Computed values

L10 PtFe, dilute Rh impurity / r²SCAN (remark: it replaces Pt; with a chemical potential of -0.61 eV for the replaced atom) / heat of solution ΔH_sol from the pure element: -0.21 eV
InTe2 [C2/m] / r2SCAN+rVV10 / electron affinity (EA) of a single layer: 5.07 eV / layer thickness between outermost atomic planes: 8.86 angstrom / basal spacing of the crystal: 11.83 angstrom / closest atomic contact between neighboring layers: 3.89 angstrom